r2SCAN run on orthorhombic Sn4Pd2LaBa (space group Amm2) finished: ⟨ε2^inter⟩ (800–2500 nm) = 22
r2SCAN run on hexagonal Cu2Mg3Sr (space group P6/mmm) finished: Pugh ratio (K/G) = 2.19, longitudinal speed of sound = 4.50 km s⁻¹, transverse speed of sound = 2.40 km s⁻¹, average sound velocity = 2.68 km s⁻¹, Debye temperature (ΘD) = 285 K, minimum lattice thermal conductivity = 0.66 W/(m K)